First-principles data

## CaInAlGe2 (P3m1, No. 156), using the SrInAlGe2 cell parameters
r²SCAN results
mean nearest-neighbor separation: 2.765 Å
⟨d_NN⟩ (Ca site, 6-fold coordination): 3.178 Å

## TaPt (P4/mmm, No. 123)
LDA results
electronic DOS in a window of about ±0.2 eV centered on the Fermi energy: 0.553 states/eV per atom
⟨v_F⟩: 6.407 10⁵ m/s